First-principles data

monoclinic AlAuTe<sub>2</sub> (Cc); r2SCAN+rVV10; first-order pressure coefficient of the electronic gap: -261 meV/GPa; computed band gap volume deformation potential: 3.99 eV; computed volume deformation potential of the minimum direct band gap: 3.99 eV; B: 15.3 GPa